Calculated properties

crystal & space group & system & theory & net spin on all the C atoms [electrons] & net spin on all the Cl atoms [electrons] & net spin on all the Si atoms [electrons] & net spin on all the V atoms [electrons] \\
\hline
4H-SiC & P63mc & Cl on C's site next to vanadium (V, which isn't a vacancy) on Si's site, 4H polytype, charge 0, spin 1, on the quasi-cubic site of C and the quasi-cubic site of Si, about Cs symmetry & r2SCAN on HSE06 geometries & 0.08 & 0.04 & 0.13 & 1.75 \\